DFT results

tetragonal Pu₂BiSb (space group P4/mmm); DFT (PBEsol); magnetization M: 2.52 μB/atom
rhombohedral Ga₅Al₂As₆Sb (space group R3m), substitutional Sn impurity at the Al site (Sn_Al) (next to 4 As), site fraction 1/6; DFT (PBEsol) (remark: doubtful: it relaxed to a cell whose proportions differ from the given one's by over 8%); calculated HOMO-LUMO gap: 0.000 eV